Simulation summary

r2SCAN run on tetragonal Nb3Si2 in P4/mbm, (101) surface plane, 9.3 Å thick finished: vacuum work function = 3.80 eV
LDA run on monoclinic PdNi3 in C2/m, (010) surface plane, 3.9 Å thick finished: vacuum work function = 4.56 eV
TM run on L12 AgCu3 in Pm-3m, (111) surface plane, 8.6 Å thick finished: vacuum work function = 4.78 eV
mBEEF run on hexagonal BaAg2 in P6/mmm, (11-20) surface plane, 7.2 Å thick finished: vacuum work function = 2.97 eV
r2SCAN+D3(BJ) run on Cu2ZrS3, I substituting for S (next to 2 Cu and 2 Zr) in a sheet, 1 in 18 (remark: doubtful) finished: vacuum work function = 4.55 eV
LDA run on orthorhombic Mg3Au2Zn2 in Cmmm, (110) surface plane, 11.9 Å thick finished: vacuum work function = 4.55 eV
PBEsol run on cubic MgNi2Al in Fm-3m, (110) surface plane, 8.3 Å thick finished: vacuum work function = 4.34 eV
r2SCAN+rVV10 run on Rb2CrCl4 in I4/mmm, (100) surface, 9.9 Å film finished: vacuum work function = 3.28 eV
HISS run on trigonal Mg6Ir2Ag in P-3m1, (11-20) surface plane, 6.8 Å thick finished: vacuum work function = 3.98 eV
HSEsol run on orthorhombic SrCuZn3 in Cmcm, (100) surface plane, 6.0 Å thick finished: vacuum work function = 3.42 eV
r2SCAN run on orthorhombic Ca2AuGa in Amm2, (010) surface plane, 8.2 Å thick finished: vacuum work function = 3.06 eV
r2SCAN run on PtNi3 in R-3m, (10-10) surface, 6.8 Å film finished: vacuum work function = 4.86 eV
AM05 run on tetragonal Y2Pt2Bi in P4/mbm, (100) surface plane, 15.8 Å thick finished: vacuum work function = 2.93 eV
r2SCAN+SOC run on rhombohedral Ti2RhC in R-3m, (11-20) surface plane, 4.4 Å thick finished: vacuum work function = 3.73 eV
r2SCAN+rVV10 run on delta-Pd2Al3 in P-3m1, (10-10) surface, 18.2 Å film finished: vacuum work function = 4.61 eV
HSE06 run on Ti3Ir2Pt, (101) film, about 11 Å thick ({301} on the underlying tetragonal axes), with Ni for the outermost Ir finished: vacuum work function = 4.40 eV
r2SCAN run on orthorhombic Zr2AuC in Cmcm, (100) surface plane, 8.1 Å thick finished: vacuum work function = 3.46 eV
HSE06 run on La3In2Ga in P-3m1, (10-10) surface, 14.1 Å film finished: vacuum work function = 3.07 eV
r2SCAN run on IrRh3 in I4/mmm, (100) surface, 5.7 Å film finished: vacuum work function = 5.07 eV
vdW-DF3-opt2 run on tetragonal CaNiRuGe2 in I-4m2, (100) surface plane, 4.0 Å thick finished: vacuum work function = 4.50 eV
LDA run on tetragonal TiPtAu in I4mm, (110) surface plane, 7.1 Å thick finished: vacuum work function = 4.76 eV
PBEsol run on rocksalt ScSe, (110) surface plane, 9.5 Å thick finished: vacuum work function = 3.19 eV
PBEsol run on lacunar spinel V4GaSe8 in F-43m, (001) surface, 10.0 Å film finished: vacuum work function = 5.06 eV
LDA run on rhombohedral Ta2W5 in R-3m, (0001) surface plane, 12.9 Å thick finished: vacuum work function = 4.42 eV
MS0 run on tetragonal YZrAs in P4/nmm, (100) surface plane, 8.1 Å thick finished: vacuum work function = 3.58 eV
HSE06 run on LuPtSn in P-62m, (10-10) surface, 6.4 Å film finished: vacuum work function = 3.51 eV
r2SCAN+SOC run on Zr2TiRh3 in Immm, (001) surface, 14.6 Å film finished: vacuum work function = 3.88 eV
HSE06 run on orthorhombic Ag3Sn in Imm2, (100) surface plane, 4.7 Å thick (remark: doubtful) finished: vacuum work function = 4.27 eV
HSEsol run on hexagonal ScAuSn in P6_3mc, (10-10) surface plane, 3.9 Å thick finished: vacuum work function = 4.41 eV
HSE06 run on Zr3TaC2N2 in R-3m, (11-20) surface, 6.4 Å film finished: vacuum work function = 3.22 eV
BEEF-vdW run on rhombohedral Y4SeS2 in R-3m, (11-20) surface plane, 7.7 Å thick finished: vacuum work function = 3.10 eV
HSE06 run on trigonal Nb3TiC2Ge2 in P3m1, (11-20) surface plane, 6.3 Å thick finished: vacuum work function = 4.01 eV